Computed values

| compound | case | method | Mayer bond order for the additional inter-reactant H-B bond | Hirshfeld fragment charge (first reactant) [e] |
|---|---|---|---|---|
| initial complex of TiH2F2 with BH3 on the gas-phase ligand-exchange pathway to TiH3F + BH2F | calculated as a singlet | ωB97X-D3(BJ) | 0.64 | 0.10 |